{"formula": "ScN", "case": "thin film exposing the (001) face, ~9 Å thick, outermost Sc replaced by In", "xc": "LDA", "VBM depth below vacuum [eV]": 4.35}
{"formula": "2H-SiC", "sg": "P63mc", "measured": "SiC (cubic, F-43m): smallest direct gap 6.0 eV (300 K)", "xc": "PBE+rVV10L", "theoretical lowest direct bandgap [eV]": 3.892}
{"formula": "GeC", "case": "sheet", "xc": "PBEsol", "in-plane ⟨Y2D⟩ [N/m]": 144.5}
{"formula": "VTiCN", "sg": "R3m", "xc": "LDA", "mean density of states in a window of roughly ±0.2 eV centred on EF [states/eV per atom]": 0.396, "Fermi-surface average of vF [10⁵ m/s]": 4.514}
{"formula": "CoAgAs4", "sg": "P21/c", "xc": "PET-OMat-S (machine-learned potential)", "volume [Å3/atom]": 18.0}
{"formula": "In2Al3P4As(100) slab", "sg": "Imm2", "case": "film 4.0 angstroms in thickness", "xc": "HSE06@PBE", "theoretical VBM–CBM gap [eV]": 2.74}
{"formula": "In3Al2GaP3As3(010) slab", "sg": "Cm", "case": "film 6.1 angstroms in thickness", "xc": "PBEsol", "VBM depth below vacuum [eV]": 5.22}
{"formula": "CsRb2TaO8", "sg": "I-42m", "xc": "MACE-MPA-0 (machine-learned potential)", "C44 [GPa]": 14.09, "ω_max(Γ) of the simulation cell [cm⁻¹]": 828.8, "enthalpy of mixing ΔH_mix from the I-42m end members Rb3TaO8 and Cs3TaO8 [meV/atom]": 1.857, "ν_VRH": 0.309, "speed of sound (longitudinal, polycrystalline) [km s⁻¹]": 3.672, "S-wave velocity of the polycrystalline material [km s⁻¹]": 1.930}